Calculated properties

- gas-phase proton-transfer reaction Hf(CH3O)(OH)3 + H2O → Hf(OH)4 + CH3OH: transition-state theory with Eckart tunneling on PBE0-D3(BJ)//ωB97X-D3(BJ) (remark: the same calculation in ωB97M-V missed its lab check on rates; overstated, as the saddle lies below the reactants) log10 k at 100 °C (high-pressure limit, k in cm³ molecule⁻¹ s⁻¹) -13.2, log10 k at 200 °C (high-pressure limit, k in cm³ molecule⁻¹ s⁻¹) -13.5, log10 k at 300 °C (high-pressure limit, k in cm³ molecule⁻¹ s⁻¹) -13.5, log10 k at 400 °C (high-pressure limit, k in cm³ molecule⁻¹ s⁻¹) -13.6
- an In vacancy near the interface of Al2O3 on As-terminated In0.5Ga0.5As(001), 8.4 Å into the In0.5Ga0.5As from interface 2, the lower As-terminated (001) face of In0.5Ga0.5As against Al2O3, at a site bonded to 4 As: r2SCAN (remark: one site in one model; shallow levels aren't counted; the defect moves or rebonds away from this site; a broken-symmetry spin state) equilibrium charge state with EF = E_VBM of In0.5Ga0.5As 1 e, stable charge state at the CBM of In0.5Ga0.5As -2 e
- beta-gallium sesquioxide, complex of Fe on the Ga site and Al on the Ga site, charge 0, spin 5/2, on the Ga site with 6 O at a mean 2.00 Å and the Ga site with 6 O at a mean 2.00 Å, about C1 symmetry, nucleus: Ga with 4 O at 1.83 to 1.86 Å, 3.3 Å from the atom with the most spin: HSE06 (remark: the isotropic part lacks core polarization) ⁶⁹Ga A-tensor eigenvalue of least magnitude 3.93 MHz, intermediate-magnitude principal value of the ⁶⁹Ga hyperfine tensor 4.54 MHz, ⁶⁹Ga A-tensor eigenvalue of largest magnitude 6.46 MHz
- gaseous Ni(CH3C(O)O)Cp: r2SCAN-D4//ωB97X-D3(BJ) (remark: the singlet is spin-contaminated, so the true gap may be twice this) singlet–triplet energy difference (singlet minus triplet) 12.8 kJ mol⁻¹
- In vacancy close to the interface between Al2O3 and the In-terminated InP(001) surface, 3.5 Å into the InP from interface 1, the upper cation-terminated (001) face of InP against Al2O3, at a site bonded to 4 P, Fermi level at the VBM of InP, against tetragonal In: HSE06 (remark: one site in one model; the defect moves or rebonds away from this site; a hybrid's energy for a metal is a doubtful reference; not checked against measurements) ΔEf, charge state +1 1.16 eV, ΔEf, charge state 0 2.52 eV
- the reaction AlH2Br* → AlH2* + Br* on Al-terminated D023-ZrAl3(110): harmonic transition-state theory on optB88-vdW//rev-vdW-DF2 (remark: the same calculation in rev-vdW-DF2 missed its lab check on barriers) log10(k1/s⁻¹), forward step, T = 200 °C 10.4, log10(k1/s⁻¹), forward step, T = 300 °C 10.8, log10(k1/s⁻¹), forward step, T = 400 °C 11.1, log10 of the backward rate constant in site⁻¹ s⁻¹ at 300 °C and unit coverages 11.1, reactive sticking coefficient at 300 °C (log10) 0.0
- ScF3(100) at its fivefold site, reaction Sc(NMe2)3* → Sc vacancy + Sc(NMe2)3(g) at a top Sc atom (originally bonded to 5 F), 1.62 nm² cell: r2SCAN+rVV10 (remark: not checked against measurements; a state may be metastable; includes a rearrangement of the surface; the vacancy's form may be peculiar to r2SCAN+rVV10) etch product desorption energy 5.27 eV
- isolated Ta(ads) on biaxially strained Au(111) (ε = −3%, compressive): transition-state theory on r2SCAN+rVV10 (remark: not checked against measurements; the adatom is only metastable, as it can enter the surface; the adatom is metastable, as it's lower once it enters or rearranges the surface; functionals disagree on its spin; the prefactor is assumed, and may be tenfold off; only a scale, as the barrier is under 3 kT) exchange rate per path with a surface atom at 100 °C 4.2e+11 s⁻¹, exchange rate per path with a surface atom at 250 °C 1.4e+12 s⁻¹, exchange rate per path with a surface atom at 400 °C 2.8e+12 s⁻¹
- 4H-SiC (P63mc), Be on Si's site next to vanadium (V, which isn't a vacancy) on Si's site, in its lowest form at each charge: r2SCAN (remark: not checked against measurements) (-1/-2) level relative to the valence band maximum 1.84 eV, pressure coefficient of the energy separation from the VBM up to the (-1/-2) level 12 meV/GPa, pressure coefficient of the depth of the (-1/-2) charge transition level below the conduction band edge -10 meV/GPa
- clean Cu(100), ordered monolayer of the carboxylic acid C7H5F9O2 (R-COOH → RCOO* + ½ H2, R = 1H,1H,2H,2H-perfluorohexyl), 2.63 molecules/nm², 1 per cell: optB88-vdW on rev-vdW-DF2 geometries (remark: this kind of calculation missed its lab check; such changes were mostly too negative; noisy by about 0.05 eV) overlayer-induced change in work function ΔW 0.10 eV
- adsorbate-free Si(001)-(2×1) strained biaxially by −1.5% in the surface plane, neutral Te atom on Si's site, in-plane supercell area 2.29 nm²: RPBE//r2SCAN+rVV10 (remark: r2SCAN+rVV10 missed its lab check; its electronic state is in doubt; may include the trapping of the dopant's carrier) layer-9-to-layer-4 segregation energy, inter-row position, negative values favour segregation -0.50 eV, ΔE(9→6), negative when favorable -0.19 eV
- W diffusion along the Σ11 (113)[1-10] symmetric tilt grain boundary in bcc Mo: r2SCAN (remark: this method missed its lab check) energy difference between substitutional W and the most stable state of W there 0.00 eV, energy of the W interstitial/interstitialcy relative to the lowest-energy W configuration there 1.15 eV
- wurtzite GaN (P63mc), Al on Ga's site next to interstitial Be, charge +2, Cs symmetry, local vibrational mode: the 8th highest of 10 found about its light atoms, in a phonon gap: r2SCAN (remark: further local modes may be missing) fraction of the mode's kinetic energy localized on the defect's Al atom 0.36, fraction of the mode's kinetic energy on a nearby Ga atom (largest contribution among 3 such atoms) 0.08, fraction of the mode's kinetic energy on a nearby Ga atom (2nd largest contribution among 3 such atoms) 0.07, modal KE fraction (N neighbour, 1.85 Å from defect Al) 0.07, modal KE fraction (N neighbour, 1.83 Å from defect Al) 0.06, modal KE fraction (nearby Ga, 3rd highest value of 3) 0.03
- rock-salt magnesium monoxide, complex of N on the O site and Ga on the Mg site, charge -1, spin 1/2, about C4v symmetry, nucleus: Mg with 1 N at 2.08 Å and 5 O at 2.12 to 2.13 Å, 3.98 Å from the atom with the most spin: PBEsol on HSE06 geometries (remark: this charge is never the stable one) CQ(²⁵Mg) -4.80 MHz, net spin within the atom's Voronoi cell 0.012 electrons
- Sb at the coincidence interface of Cu(111) with N-terminated TiN(111), one solute atom per 0.66 nm², matched at 4:3 surface cells, rotated by 30°, TiN strained by -2.4% and -2.4%: RPBE (remark: not checked against measurements; an idealized interface, with no sites tried inside the TiN) segregation energy at the most stable site, relative to a substitutional site in bulk Cu (negative = favorable segregation) 0.06 eV
- hafnium(IV) oxide (HfO2) (Pca2_1, no. 29), complex of Zr on the Hf site and Ti on the Hf site, charge -2, spin 1, about C1 symmetry, nucleus: O with 3 Hf at 2.11 to 2.17 Å and 1 Ti at 2.19 Å, 2.19 Å from the atom with the most spin: r2SCAN on HSE06 geometries (remark: the electron may be partly the host's own; in a test radical the isotropic part was over 25% off the all-electron value) a_iso(¹⁷O) 0.41 MHz, anisotropic ¹⁷O hyperfine coupling constant b (A∥ = a + 2b) 0.50 MHz
- TaSi2 (P6222), free-standing 0.87 nm diameter [0001] nanowire, 27 atoms per repeat, as Ta9Si18, 300 K, current along the wire: RPBE on rescaled r2SCAN geometries (remark: not checked against measurements; partly reconstructed from the ideal cut) conductance in the ballistic limit 1.73 G₀, conductance per unit cross-section in the ballistic limit 0.221 ×10¹⁵ S/m², ballistic conductance per area normalized to the bulk value 0.665, relative conductivity σ/σ_bulk (constant-τ approximation, same τ for both) 0.177, G↑/(G↑ + G↓) in the ballistic limit (↑ = majority spin) 51 %
- added Co atom in a-MgSiO3, charge state +1, EF at midgap, averaged over the lowest-energy site of each cell: r2SCAN+rVV10 on r2SCAN geometries (remark: not checked against measurements; a learned potential made the glass; the glass settled further in some cells) heat of solution relative to bulk Co 1.26 eV, dissolution energy with respect to a free Co atom -3.63 eV
- transition state 1 of the Si(NH2)3-NH2 + HF2⁻ reaction in water (Si-N cleavage, silicon nitride cluster model), no further explicit waters, etchant at 1 mol/L, associative path; at this point: Si-F forms: B3LYP-D4/C-PCM d(Si–N) for the bond to the leaving group 1.736 Å, abs(ν_imag) 176 1/cm, forming Si–F bond distance 2.419 Å, entering group–reaction centre–leaving group angle 178 degrees
- zircon (ZrSiO4), Cu on the Si site: r2SCAN (remark: this charge state isn't settled) shortest Cu–O bond length, q = +1 1.77 Å, Cu displacement from the ideal lattice site, charge state +1 0.00 Å
- molybdenum monocarbide (MoC) (P-6m2, no. 187), vacancy-assisted Ta migration, substitutional on the Mo site, paired with V_Mo: r2SCAN (remark: not checked against measurements) solute–vacancy binding energy (positive = attractive) 0.23 eV
- layered hexagonal (held flat) ZnO with S on 2.08% of the anion sites, stress-free, Zn48O47S cell: r2SCAN+rVV10 (remark: not checked against measurements) relative energy with respect to the wurtzite phase 116.3 meV per formula unit
- clean Ni(111), ordered monolayer of the alkyne C10H18 (R-C≡CH → RCC* + ½ H2, R = octyl), 4.81 molecules/nm², 1 per cell: BEEF-vdW on rev-vdW-DF2 geometries (remark: this kind of calculation missed its lab check; such changes were mostly too negative) overlayer-induced change in work function ΔW -1.31 eV
- bare w-ZnO(10-10), ordered monolayer of the carboxylic acid C3H6O2 (R-COOH → RCOO* + H*, R = ethyl, H* on a surface anion), 4.47 molecules/nm², 3 per cell: rev-vdW-DF2 (remark: this kind of calculation missed its lab check) z_max(molecules) − z_max(uncoated surface), excluding H atoms 4.5 Å
- AlH(CH3)2 adsorbed on Al/Cu-terminated η2-CuAl(001) (axes b < c < a): rev-vdW-DF2 (remark: this method missed its lab check) Ead (negative = bound) -1.75 eV, formation energy referenced to solid Al and gas-phase CH4 and H2 0.04 eV
- W(110)/amorphous Al2O3/W(110) with an excess of 6.2 O atoms nm⁻², Al atom (bonded to 4 O at 1.83 to 1.92 Å and 1 W at 3.22 Å; 2.0 Å from the defect's centre; 2.8 Å into the amorphous Al2O3 from the electrode's outer plane) at an O vacancy (1.4 Å outside the electrode's outer plane) in a stack: r2SCAN ΔSCF (remark: atoms' shifts narrowly missed their lab check; one small model of the interface; the stack has a lower, rebuilt form; the frozen core made Al's shifts 12% off in test molecules) Al 2p chemical shift relative to the same atom in the absence of the defect -0.63 eV
- α-cristobalite SiO2(101) with 4.9 single silanols per nm², band of the O-H stretch of hydrogen-bonded OH bonded to Si (one mode per cell) at the reacting site after the step O-HfI3* + H2S → O-HfI2(SH)* + HI (earlier: HfI4 binds at O-H and loses I as HI), 1.6 nm² cell: PBEsol (remark: not checked against measurements; the product may have lower forms; rough, from few k-points) infrared band strength per cell, summed over the two in-plane axes 1400 km/mol
- O vacancy with 2 neighboring O replaced by 2 N, near the a-Al2O3/a-InGaZnO4 interface, within non-crystalline Al2O3, 0.4 Å from interface no. 2: HSE06 (remark: one site in one model; involves a charge at which two N have bonded as N2 or its anion; includes a wider rearrangement of the stack; an unsure charge correction; this method missed its lab check) trap energy ET − EV for the +6/+5 transition, with respect to the a-InGaZnO4 valence band 1.97 eV, trap energy ET − EV for the +5/+3 transition, with respect to the a-InGaZnO4 valence band 2.06 eV
- a-In-Ga-O (cation ratio In:Ga = 1:2), Ga atom (bonded to 4 O; 3.83 Å from the defect) at an O vacancy holding one H (charge +1; as H on metal; the missing O was bonded to 1 In and 2 Ga; nearest metals Ga at 1.9 Å, In at 2.3 Å, Ga at 2.5 Å, Ga at 2.8 Å and Ga at 3.5 Å): LAK on r2SCAN geometries (remark: such values missed their lab check; a learned potential made the glass) NQCC C_Q for Ga-71 20.3 MHz
- amorphous In3GaZn2O8 with an amorphous HfO2 overlayer, Zn atom (bonded to 3 O at 2.01 to 2.15 Å and 1 In at 2.65 Å; 1.7 Å from the defect's centre; 0.1 Å into the amorphous In3GaZn2O8 from the interface) at an O vacancy (charge 0; 0.4 Å into the amorphous HfO2 from the interface) in a stack: r2SCAN ΔSCF on HSE06 geometries (remark: atoms' shifts narrowly missed their lab check; one small model of the interface) Zn 2p chemical shift relative to the same atom in the absence of the defect -0.31 eV
- molecule of O2 occupying an interstice in an amorphous oxide of Ga and Zn in the atomic ratio 1:1, mean over sites beside voids: HSE06 (relaxed in HSE06) + transition-state theory with r2SCAN prefactors (remark: a learned potential made the glass; not checked against measurements; it may sooner change its charge at most sites; a lower hop is often missed; one hop doesn't show how mobile it is) log10 of the hop frequency (s⁻¹) of O2 over its lowest migration barrier at 100 °C, q = 0 -5.1, log10 of the hop frequency (s⁻¹) of O2 over its lowest migration barrier at 250 °C, q = 0 -0.2, log10 of the hop frequency (s⁻¹) of O2 over its lowest migration barrier at 400 °C, q = 0 2.6
- gaseous Sn(dmae)2, name: bis(2-dimethylaminoethoxo)tin: ωB97M-V without VV10//ωB97X-D3(BJ) electric dipole moment 0.01 D